Compound; Symmetry; Functional; ΔEf [eV/atom]
half-Heusler LiMgSb; F-43m; r²SCAN+rVV10; -0.68
orthorhombic CdZn3Sb2Te3; P222_1; r²SCAN+rVV10; -0.32
triclinic MnTi2O5; P-1; r²SCAN+U; -2.98
orthorhombic Ba4In6O13; Iba2; HSE06; -1.98
monoclinic CuCdAlTe3; Cm; r²SCAN+rVV10; -0.42
Ta2Ru4ZnSn; Fd-3m; HSE06; -0.66
monoclinic RhSiSe; P2_1/c; r²SCAN+rVV10; -0.67
trigonal MgZn2P2; P-3m1; r²SCAN+rVV10; -0.48